rev-vdW-DF2 gives Co(tmeda)Cl adsorbed on Co(0001) (tmeda: tetramethylethylenediamine) (remark: a pose with a barely broken bond is lower; some starts fell apart, so it may be short-lived) a shortest bond from adsorbate Co to surface Co of 2.22 Å, a shortest bond from adsorbate Cl to surface Co of 2.36 Å, a Co-N bond length within the adsorbate of 2.10 Å, a longest C-N bond length within the adsorbate of 1.49 Å, a C-C bond length within the adsorbate of 1.52 Å and a Co-Cl bond length within the adsorbate of 2.27 Å.